formula; space group; case; method; remark; energy of the pair relative to the two isolated defects [eV]
Ta7MoSi4; Immm; close pair; DFT (LDA); doubtful: it includes the strain energy of another functional's geometry; 0.120
Nb9Te16Se2; Cm; two solute atoms far from each other; DFT-HSE06; doubtful: it includes the strain energy of another functional's geometry; -0.096
CrFe8Ge3; C2; short dopant–dopant distance; MACE-MPA-0 (machine-learned potential); -; -0.066
Nb9Ni2Pt16; Immm; short dopant–dopant distance; AM05; doubtful: it includes the strain energy of another functional's geometry; 0.107
Hf6NiPd5Ga6; P3; far pair; TM; doubtful: it includes the strain energy of another functional's geometry; -0.017
Na9Li6Mg; Pm-3m; far pair; DFT (LDA); doubtful: the cells may differ in a second way, such as a distortion that only some of them made, so their differences needn't come from the stated change; -0.047
NiSb7Te6; P1; pair arrangement: intermediate; SOGGA; doubtful; -0.488
Ta4CrCo7; P2/m; two solute atoms far from each other; PET-OMat-S (machine-learned potential); -; -0.069
LiSn7Se8; Fmmm; short dopant–dopant distance; DFT-r2SCAN; doubtful: the k-mesh, or the interpolation on it, may be too coarse; 0.493
Mg9La16Y2; Cm; far pair; r2SCAN+SOC; doubtful: it includes the strain energy of another functional's geometry; -0.025
Tl5HgNb2S8; C2; middle pair; DFT-PBEsol; -; -0.835
Ga6Al2P2SiSb5; P1; short dopant–dopant distance; WC; doubtful: it includes the strain energy of another functional's geometry; 0.174
Zr8Zn7Cu; I4/mmm; short dopant–dopant distance; CHGNet 0.3.0 (machine-learned potential); -; -0.009
Ir14PtAl3; Cmmm; middle pair; r2SCAN+SOC; doubtful: it includes the strain energy of another functional's geometry; -0.015
Hf7TiZn2Ge2C4; Cm; short dopant–dopant distance; PET-MAD-S 1.6 (machine-learned potential); -; -0.077
Be25As2Te27; Imm2; short dopant–dopant distance; DFT-r2SCAN; doubtful; -1.925
Zn15CdS10Te6; P3m1; pair arrangement: intermediate; MACE-MPA-0 (machine-learned potential); -; -0.041
Sc6FeRu8Sn3; Cm; middle pair; DFT-r2SCAN; doubtful: the reference from which the result counts may be unsound; 0.026
GdTi7C8; Fmmm; short dopant–dopant distance; HSEsol; doubtful: it includes the strain energy of another functional's geometry; -0.563
Ta4Nb2Si2C7P; Cm; pair arrangement: intermediate; DFT-HSE06; doubtful: it includes the strain energy of another functional's geometry; -2.447
Ca2Sc2AlZn7; P21; pair arrangement: intermediate; MS-PBEl; doubtful: it includes the strain energy of another functional's geometry; 0.003
Ni7AgB4; Immm; short dopant–dopant distance; CHGNet 0.3.0 (machine-learned potential); -; 0.057
Ti11PdIr4; Cc; two solute atoms far from each other; HSEsol; doubtful: it includes the strain energy of another functional's geometry; 0.224
SnPd7Te8; P3m1; short dopant–dopant distance; r2SCAN+SOC; doubtful: it includes the strain energy of another functional's geometry; -0.253